First-principles data

Task: estimate the GFN1-xTB (tight binding) result for rock-salt SiC in Fm-3m.
Answer: energy relative to the R3m structure 823.2 meV/atom